{"formula": "Al3PAs2", "sg": "#156", "case": "neutral O interstitial defect, 36-atom supercell, elemental reference states", "xc": "DFT-LDA", "ΔEf [eV]": -2.58}